Calculated properties

Ti2NiBe in Pmmn, #59; r²SCAN; calculated density: 5.17 g cm⁻³; energy relative to competing phases: 69 meV/atom; cohesive energy of the solid: 4.69 eV per atom; density of states at the Fermi level: 0.75 per eV per atom
TaB6 in P3m1, #156; r²SCAN (remark: the magnetic order is undecided); site magnetic moment (max.): 0.10 μ_B; volume magnetization μ0M: 0.02 T; unsigned degree of spin polarisation at EF: 25 %
SrRu2Si in I4/mmm, #139; r²SCAN; site magnetic moment (max.): 0.50 μ_B; volume magnetization μ0M: 0.16 T; unsigned degree of spin polarisation at EF: 19 %; energy gain of the FM state over the most stable alternative spin configuration: 16 meV per magnetic atom
Mo4Si in P-4m2; r²SCAN; calculated density: 9.21 g cm⁻³; energy relative to competing phases: 34 meV/atom; cohesive energy of the solid: 5.67 eV per atom; density of states at the Fermi level: 0.46 per eV per atom
Sc2WCoOs4B2 in P2/m, #10; r²SCAN; modulus of elasticity in shear: 140 GPa; elastic modulus: 357 GPa
TaIr in P4/mmm, #123; r2SCAN+rVV10; calculated density: 19.74 g cm⁻³; cohesive energy of the solid: 8.62 eV per atom; density of states at the Fermi level: 0.671 per eV per atom
Ni2Ti3N3 in I4/mmm, double counting: fixed, bands: r2scan, kelvin: 600; r2SCAN+DMFT at 600 K with a fixed double counting, paramagnetic; DMFT gap in the paramagnetic phase: 0.0 eV; m*/m_DFT from DMFT: 1.45; γ per formula unit (DMFT): 19.8 mJ/(mol K²); max. long-lived local moment mz (DMFT, PM phase): 0.20 μ_B; maximum DMFT instantaneous local moment √⟨m_z²⟩: 1.46 μ_B
Sc3ZrN in P6_3/mmc, #194; r²SCAN; heat of formation: -0.85 eV per atom
Mg2MnAl3 in Cmcm, #63; r²SCAN; calculated band gap: 0.00 eV
NiBSb2 in P-1, #2; r2SCAN+rVV10; heat of formation: -0.07 eV per atom
RbBeSb in P6_3/mmc, #194; r2SCAN+rVV10; heat of formation: -0.33 eV per atom
Cu2ScAlO4 in P3, #143; r²SCAN; magnetization M: 0.00 μB per atom
Cd2PbAs2 in P-3m1, #164; r2SCAN+rVV10; magnetization M: 0.00 μB per atom
Na5Nd3Bi2O10 in P-1, #2; HSE (remark: 4f levels left out); calculated minimum vertical gap between the valence and conduction bands: 3.70 eV; calculated electronic band gap Eg with SOC included: 3.32 eV
Li2ScGa in F-43m, #216; r²SCAN; calculated density: 3.09 g cm⁻³; energy relative to competing phases: 42 meV/atom; cohesive energy of the solid: 2.81 eV per atom; density of states at the Fermi level: 0.11 per eV per atom
FeVS2 in C2/c, #15; r2SCAN+rVV10; magnetization M: 0.00 μB per atom
Fe3Sc5O12 in P31m, #157; HSE; calculated minimum vertical gap between the valence and conduction bands: 3.07 eV
Sr2HfS4 in I-42d, #122; r2SCAN+rVV10; heat of formation: -2.02 eV per atom
HfTa2W4 in C2/m, #12; r²SCAN; average volume per atom: 17.0 Å³/atom
antiperovskite Rb3AuO in Pm-3m, #221; r²SCAN; calculated density: 4.66 g cm⁻³; energy relative to competing phases: 20 meV/atom; cohesive energy of the solid: 2.45 eV per atom
HfTi5Cr6Ge6 in Amm2, #38; r²SCAN; magnetization M: 0.60 μB per atom
CuCoSc2O5 in P3m1; r2SCAN+U+rVV10; average volume per atom: 11.6 Å³/atom
ScZn2 in P6_3/mmc, #194; r²SCAN; magnetization M: 0.00 μB per atom
Ir2Zn3Sn5 in C2/c, #15, compare: mixture; RPBE against the same mixture relaxed again; RPBE reaction energy for formation from the competing phases: -21 meV/atom